formula; space group; functional; remark; result
CuSF; C2/m, No. 12; DFT (LDA); doubtful: it includes the strain energy of another functional's geometry; enthalpy of formation -0.82 eV/atom
Hf2TiWNi2Si6; Cm, No. 8; DFT-PBEsol; -; calculated VBM–CBM gap 0.00 eV